First-principles data

HSE06 on r²SCAN geometries run on amorphous indium zinc oxide with an atomic In:Zn ratio of 1:5, Zn atom (bonded to 5 O at 1.92 to 2.42 Å), defect-free, melt-quenched sample 1 (remark: such values missed their lab check; a learned potential made the glass) finished: electric quadrupole interaction constant C_Q(⁶⁷Zn) = 17.2 MHz
harmonic transition-state theory on rev-vdW-DF2 run on reaction Al(N(CH3)2)3F* → Al(N(CH3)2)2F* + N(CH3)2* on Al-terminated γ-TiAl(110) (remark: this method missed its lab check on barriers) finished: log10 k_fwd (s⁻¹) at 200 °C = 7.9, log10 k_fwd (s⁻¹) at 300 °C = 8.8, log10 k_fwd (s⁻¹) at 400 °C = 9.5, log10 of the backward rate constant in site⁻¹ s⁻¹ at 300 °C and unit coverages = 2.5
LDA run on Gd,F-codoped polar orthorhombic Hf0.5Zr0.5O2 (Pca2₁) with Gd on 6.25% of cation sites and F on 3.12% of anion sites, zero stress, single Hf15Zr15Gd2O62F2 SQS, homogeneous polarization switching via Pbcm, O ions crossing the cation planes (remark: the same calculation in r2SCAN+rVV10 missed its lab check; real films switch at far lower fields) finished: E_c (intrinsic, max. path slope, forward) = 17.5 MV/cm, intrinsic coercive field for backward switching, from the steepest slope of the energy path = 18.1 MV/cm
ωB97M-V//ωB97X-D3(BJ) run on gaseous PO(OH), name: hydroxooxophosphorus finished: positive-ion energy change on relaxing from the neutral's geometry = -0.21 eV
HSE06 run on C vacancy near the interface of SiO2 on 4H-SiC(11-20), 0.8 Å into the 4H-SiC from interface 2, at a site bonded to 1 O + 3 Si (remark: one site in one model) finished: net spin moment, q = -1 = 1 Bohr magnetons, shortest distance between neighbouring atoms across the vacancy, O-Si, charge state -1 = 1.73 angstrom, Hirshfeld spin moment of the Si atom carrying the most spin, charge state -1 = 0.17 Bohr magnetons
r²SCAN+rVV10//rev-vdW-DF2 run on an adlayer of NH2 on Si-terminated C54-TiSi2(111), 1.36 nm² cell (remark: not checked against measurements) finished: average formation energy per adsorbate at a coverage of 0.7 nm⁻², relative to gas-phase NH3 and H2 = -0.83 eV
r²SCAN ΔSCF on r²SCAN+rVV10 geometries run on bare RuAl(110), N atom (in N2; bonded to N) of reacted N2O (split into N2 (on Ru) and O (on Al and Ru)), coverage 1.00 per nm² (remark: its lab check passed, but had no case like this; other products may be lower) finished: N 1s core-level binding energy relative to E_F (calibrated against one experimental peak) = 398.58 eV
r²SCAN run on boundary in a bicrystal of WC-type TaN twinned on (10-15) (remark: not checked against measurements) finished: grain boundary energy = 2.549 J m-2, excess volume per unit interface area = 0.28 angstrom